Calculated properties

At the LDA level, CdAs2 (space group I4122) (-1.6% uniaxial strain along [001]) shows an average volume per atom of 23.8 Å³ per atom.
According to PBEsol, Zr6Cr3CuIr2 (space group Cmmm) has a lowest optical-branch frequency at the BZ center (negative for an imaginary mode) of 80.95 cm-1.